Simulation summary

## LiAg3Ru2O6 (010) surface (C2/m, #12), 4.4 Å film
HSE06 results
remark: doubtful: it includes the strain energy of another functional's geometry
surface formation energy: 1.3 J m-2

## Al4PAsSb2 (11-20) surface (P3m1, #156), 10.3 Å film
PBEsol results
electron affinity: 4.0 eV

## YNbN2 (Pnma), (010) surface, 4.9 Å film
r2SCAN results
electronic DOS in a window of about ±0.2 eV centered on the Fermi energy: 0.526 states/eV per atom

## InGaPSb (P3m1, #156), S_P center, 1 in 9
HSE06 results
remark: doubtful
ΔE_sub: 0.4 eV

## TiNbCAs (P6_3mc, #186), As_i^× center, 32-atom cell
LDA results
electronic DOS in a window of about ±0.4 eV centered on the Fermi energy: 0.354 states/eV per atom

## ScRuNiZn (F-43m, #216)
SevenNet-0 (machine-learned potential) results
remark: without LO-TO splitting
top zone-centre optical mode: 194 cm^-1

## Zr2RuRh (Amm2, #38)
rVV10 results
remark: doubtful: it includes the strain energy of another functional's geometry
formation energy referenced to the Cmcm phases of ZrRh and ZrRu: -18.61 meV per atom

## BaCaCdPAs (100) surface (Cmc2_1, #36), 6.5 Å film
PBEsol results
surface formation energy: 0.9 J m-2